metacinnabar (HgS), Au(Hg) defect, 1 in 27; DFT (PBEsol) (remark: doubtful); total magnetic moment per cell: 0.477 Bohr magnetons; maximum local spin moment: 0.077 Bohr magnetons
wurtzite MgTe, Ir(Mg) defect, 6.25% Ir; MN15-L; total magnetic moment per cell: 3 Bohr magnetons; maximum local spin moment: 1.670 Bohr magnetons
NiCu2O4 (Fddd), Pd substituting for Ni, 1 in 4; HISS; total magnetic moment per cell: 8 Bohr magnetons; maximum local spin moment: 2.094 Bohr magnetons
α-NiMoO4, W(Mo) defect (site 1 of 2), 12.5% W; DFT (PBEsol); total magnetic moment per cell: 16 Bohr magnetons; maximum local spin moment: 1.522 Bohr magnetons
AgCd2AlS4 (I-42m), Hg substituting for Al, 1 in 4; RS-DDH (remark: doubtful); total magnetic moment per cell: 1 Bohr magnetons
hexagonal LiO, Rh(Li) defect (site 2 of 2), 1 in 16; DFT (PBEsol) (remark: doubtful: the moment doesn't fit the electron count, so bands are partly filled on this k-mesh); total magnetic moment per cell: 0.778 Bohr magnetons; maximum local spin moment: 0.192 Bohr magnetons
YCd2BiO6 (R3), V(Cd)⁰ defect (site 1 of 2), 40-atom cell; BLYP; total magnetic moment per cell: 2 Bohr magnetons; maximum local spin moment: 0.172 Bohr magnetons
Al2NP (P3m1), Se(P) defect (site 2 of 2), 1 in 8; DFT (PBEsol) (remark: doubtful); total magnetic moment per cell: 0.293 Bohr magnetons; maximum local spin moment: 0.015 Bohr magnetons
Cs2MgPb (Cmcm), V(Pb)⁰ defect, 32-atom cell; vdW-DF-cx (remark: doubtful: the moment doesn't fit the electron count, so bands are partly filled on this k-mesh); total magnetic moment per cell: 1.221 Bohr magnetons; maximum local spin moment: 0.016 Bohr magnetons
In8Te3Se4S (P3m1), Bi(Se) defect (site 3 of 4), 1 in 12; DFT-LDA (remark: doubtful); total magnetic moment per cell: 0.471 Bohr magnetons; maximum local spin moment: 0.104 Bohr magnetons
α-PbO (P4/nmm), Mo(Pb) defect, 1 in 16; DFT-LDA (remark: doubtful: the moment doesn't fit the electron count, so bands are partly filled on this k-mesh); total magnetic moment per cell: 1.852 Bohr magnetons; maximum local spin moment: 1.036 Bohr magnetons
Li2FeSiO4 (Pmn2_1), Cr(Fe) defect, 1 in 4; DFT (PBEsol); total magnetic moment per cell: 16 Bohr magnetons; maximum local spin moment: 3.290 Bohr magnetons
2H-BaNiO3 (P63/mmc), Nb substituting for Ni, 1 in 6; DFT (PBEsol); total magnetic moment per cell: 1 Bohr magnetons; maximum local spin moment: 0.311 Bohr magnetons
CrBO4 (I-4), neutral Cr vacancy, 30-atom cell; DFT (PBEsol); total magnetic moment per cell: 3 Bohr magnetons; maximum local spin moment: 0.747 Bohr magnetons
KH8N3 (C222_1), V(H)⁰ defect (site 1 of 4), 48-atom cell; r2SCAN meta-GGA; total magnetic moment per cell: 1 Bohr magnetons
β-GaSe, Bi(Se) defect, 1 in 16; r²SCAN+D3(BJ) (remark: doubtful); total magnetic moment per cell: 0.423 Bohr magnetons; maximum local spin moment: 0.095 Bohr magnetons
SrCa4O5 (C2/m), P(O) defect (next to 4 Ca and 2 Sr), 1 in 15; r2SCAN meta-GGA; total magnetic moment per cell: 1 Bohr magnetons; maximum local spin moment: 0.556 Bohr magnetons
Zr2FePtSb2 (I-42d), Fe(Pt)⁰ defect, 24-atom cell; TASK (remark: doubtful); total magnetic moment per cell: 2.002 Bohr magnetons
NbWCo6 (P-6m2), Pd(Co) defect (site 1 of 2), 1 in 18; DFT (PBEsol) (remark: doubtful); total magnetic moment per cell: 3.677 Bohr magnetons
ScInGaN3 (P3m1), V(Ga)⁰ defect (site 2 of 2), 36-atom cell; DFT (PBEsol) (remark: doubtful: the cell isn't fully relaxed); total magnetic moment per cell: 0.120 Bohr magnetons; maximum local spin moment: 0.593 Bohr magnetons
orthorhombic CdP2, Fe(Cd) defect, 25% Fe; r2SCAN meta-GGA; total magnetic moment per cell: 4 Bohr magnetons; maximum local spin moment: 3.257 Bohr magnetons
NiCdF6 (R-3), Ni(i)⁰ defect, 32-atom cell; MS2; total magnetic moment per cell: 4 Bohr magnetons; maximum local spin moment: 1.681 Bohr magnetons
pseudowollastonite-type SrSiO3, Ga(Si) defect (site 2 of 2), 1 in 6; DFT (PBEsol); total magnetic moment per cell: 1 Bohr magnetons; maximum local spin moment: 0.172 Bohr magnetons
MnBiVO5 (P-1), W(V) defect, 1 in 4; r²SCAN+rVV10; total magnetic moment per cell: 1 Bohr magnetons; maximum local spin moment: 4.258 Bohr magnetons